{"compound": "cubic InAs(111)A/cubic Na2Se(111) junction, coincidence cell 2", "method": "r2SCAN+rVV10 with HSE06 band edges", "valence band offset ΔEv (positive if lower in Na2Se) [eV]": 1.98, "conduction band offset ΔEc (positive if lower in Na2Se) [eV]": -0.673}
{"compound": "zircon-type HfSiO4(110)/tetragonal TeO2(101) junction", "method": "r2SCAN+rVV10 with HSE06 band edges", "valence band offset ΔEv (positive if lower in TeO2) [eV]": -1.66, "conduction band offset ΔEc (positive if lower in TeO2) [eV]": 1.50}
{"compound": "R-3m SmSI(0001) on P42/mnm SnO2(100)", "method": "r2SCAN+rVV10 with HSE06 band edges", "remark": "4f levels left out", "valence band offset ΔEv (positive if lower in SnO2) [eV]": 2.35, "conduction band offset ΔEc (positive if lower in SnO2) [eV]": 2.67}
{"compound": "P63/mmc BN(0001) on R-3m KLaO2(0001)", "method": "r2SCAN+rVV10 with HSE06 band edges", "valence band offset ΔEv (positive if lower in KLaO2) [eV]": -3.72, "conduction band offset ΔEc (positive if lower in KLaO2) [eV]": -3.33}
{"compound": "R-3m Bi2Se3(0001) on Fm-3m PbSe(100), fit 2", "method": "r2SCAN+rVV10 with HSE06 band edges", "valence band offset ΔEv (positive if lower in PbSe) [eV]": -0.950, "conduction band offset ΔEc (positive if lower in PbSe) [eV]": -1.04}
{"compound": "zinc-blende ZnTe(110)/orthorhombic K2Se3(100) junction", "method": "r2SCAN+rVV10 with HSE06 band edges", "valence band offset ΔEv (positive if lower in K2Se3) [eV]": 1.00, "conduction band offset ΔEc (positive if lower in K2Se3) [eV]": 1.55}
{"compound": "P63/mmc MoS2(0001) on P42/mnm FeF2(101)", "method": "r2SCAN+rVV10 with HSE06 band edges", "valence band offset ΔEv (positive if lower in FeF2) [eV]": 0.420, "conduction band offset ΔEc (positive if lower in FeF2) [eV]": -1.84}
{"compound": "tetragonal TlInTe2(110)/hexagonal CdS(10-10) junction", "method": "r2SCAN+rVV10 with HSE06 band edges", "valence band offset ΔEv (positive if lower in CdS) [eV]": 1.50, "conduction band offset ΔEc (positive if lower in CdS) [eV]": 0.224}
{"compound": "orthorhombic SiSe2(010)/monoclinic Ga2O3(100) junction", "method": "r2SCAN+rVV10 with HSE06 band edges", "valence band offset ΔEv (positive if lower in Ga2O3) [eV]": 1.40, "conduction band offset ΔEc (positive if lower in Ga2O3) [eV]": -0.108}
{"compound": "orthorhombic YF3(010)/cubic CsPbBr3(100) junction", "method": "r2SCAN+rVV10 with HSE06 band edges", "valence band offset ΔEv (positive if lower in CsPbBr3) [eV]": -5.69, "conduction band offset ΔEc (positive if lower in CsPbBr3) [eV]": 3.60}
{"compound": "trigonal Ge2Sb2Te5(0001)/monoclinic TaON(100) junction", "method": "r2SCAN+rVV10 with HSE06 band edges", "valence band offset ΔEv (positive if lower in TaON) [eV]": 2.66, "conduction band offset ΔEc (positive if lower in TaON) [eV]": -0.0834}
{"compound": "half-Heusler TmNiSb(110)/cubic SrO(100) junction", "method": "r2SCAN+rVV10 with HSE06 band edges", "remark": "4f levels left out", "valence band offset ΔEv (positive if lower in SrO) [eV]": 3.31, "conduction band offset ΔEc (positive if lower in SrO) [eV]": -1.08}
{"compound": "cubic InSb(110)/cubic Si(110) junction", "method": "r2SCAN+rVV10 with HSE06 band edges", "valence band offset ΔEv (positive if lower in Si) [eV]": 0.121, "conduction band offset ΔEc (positive if lower in Si) [eV]": -0.906, "observed": "the interface of Si with InSb: valence band offset 0 eV (in size, Si overlayer on InSb substrate, photoemission), conduction band offset 0.94 eV (in size, (110) face, amorphous Si overlayer, photoemission)"}
{"compound": "F-43m Li2AgSb(110) on F-43m InSb(110)", "method": "r2SCAN+rVV10 with HSE06 band edges", "valence band offset ΔEv (positive if lower in InSb) [eV]": 0.822, "conduction band offset ΔEc (positive if lower in InSb) [eV]": 1.40}
{"compound": "cubic Rb2S(111)/rhombohedral Bi2Se3(0001) junction", "method": "r2SCAN+rVV10 with HSE06 band edges", "valence band offset ΔEv (positive if lower in Bi2Se3) [eV]": 0.694, "conduction band offset ΔEc (positive if lower in Bi2Se3) [eV]": 3.43}
{"compound": "paraelectric BaAl2O4(0001)/rhombohedral MnTiO3(0001) junction", "method": "r2SCAN+rVV10 with HSE06 band edges", "valence band offset ΔEv (positive if lower in MnTiO3) [eV]": -1.35, "conduction band offset ΔEc (positive if lower in MnTiO3) [eV]": 0.927}